GGA-PBE gives a MoWSi4(1 0 0) slab (C2/m) (d_slab = 3.9 Å) a D(E) averaged from about 0.2 eV below to about 0.2 eV above EF of 1.126 states/eV per atom.

GGA-PBE gives a Mo2W2NbTa(0 1 0) slab (Amm2) (d_slab = 9.0 Å) a D(E) averaged from about 0.2 eV below to about 0.2 eV above EF of 0.708 states/eV per atom.

GGA-PBE predicts that a Nb2CrCN2(0 0 1) slab (Immm) (d_slab = 18.4 Å) has a D(E) averaged from about 0.2 eV below to about 0.2 eV above EF of 0.450 states/eV per atom, a spin polarization near EF of 10.75 % and a maximum atom-resolved spin moment of 2.329 Bohr magnetons.

GGA-PBEsol gives InTi2C (P6_3/mmc) a D(E) averaged from about 0.2 eV below to about 0.2 eV above EF of 0.306 states/eV per atom.

GGA-PBE gives a TiGeSi(1 0 0) slab (Fdd2) (d_slab = 3.7 Å) a D(E) averaged from about 0.2 eV below to about 0.2 eV above EF of 0.616 states/eV per atom.

GGA-PBE gives Zr3CN2 (I4/mmm) a D(E) averaged from about 0.2 eV below to about 0.2 eV above EF of 0.260 states/eV per atom.

PBE+rVV10L gives a CuCo(11-20) slab (R-3m) (d_slab = 6.2 Å) a D(E) averaged from about 0.2 eV below to about 0.2 eV above EF of 1.048 states/eV per atom, a spin polarization near EF of -64.73 % and a maximum atom-resolved spin moment of 1.852 Bohr magnetons.

rVV10 gives a Ru2NbTa(1 1 0) slab (P4/mmm) (d_slab = 6.4 Å) a D(E) averaged from about 0.2 eV below to about 0.2 eV above EF of 0.838 states/eV per atom.

GGA-PBEsol predicts that Mn3Ir (P63/mmc) has a D(E) averaged from about 0.2 eV below to about 0.2 eV above EF of 1.099 states/eV per atom.

GGA-PBE gives a rock-salt hafnium carbide(0 0 1) slab (Fm-3m) (d_slab = 11.5 Å) a D(E) averaged from about 0.2 eV below to about 0.2 eV above EF of 0.142 states/eV per atom.

GGA-PBEsol gives the (0 0 1) facet of nickel oxide (NiO) (Fm-3m) (d_slab = 12.3 Å) (remark: doubtful) a D(E) averaged from about 0.2 eV below to about 0.2 eV above EF of 0.948 states/eV per atom.

revPBE predicts that a face-centered cubic palladium(1 1 1) slab (d_slab = 9.1 Å) has a D(E) averaged from about 0.2 eV below to about 0.2 eV above EF of 2.329 states/eV per atom.